First-principles data

* alpha-Co(0001), 10.1 Å film: PW91 net moment 1.59 μB per atom
* ordered Al₀.₈Ga₀.₂As (Cm, no. 8): PBEsol mean electron mass 0.09 electron masses